## NiTc7 (space group P-6m2, No. 187), spin-orbit: if heavy
linear response in r2SCAN results
electron-phonon coupling strength: 0.99

## Tl2SiTe2Se (space group P21/c), temperature: 600, bands: hse06, carriers: electrons, doping: 19
r2SCAN's bands fitted to HSE06's (with spin-orbit coupling) results
HSE06+SOC band gap of the bands used: 0.88 eV

## B6V5 (space group Cmmm, No. 65)
DFT (r2SCAN) results
λ⟨ω²⟩ (r2SCAN, with any SOC correction): 629 meV²
r2SCAN logarithmically averaged phonon energy ħω_log, with the spin-orbit coupling correction if any: 43.2 meV

## B3InN3Sb2ScTe6 (space group P3, No. 143)
HSE06 with spin-orbit coupling results
difference between the minimum direct gap and the fundamental gap (HSE06+SOC): 0.40 eV
valley splitting energy at the top of the valence band with the HSE06 hybrid functional: 0.000 meV
Rashba-like share of the spin pattern at the bottom of the conduction band (HSE06 hybrid functional): 44 %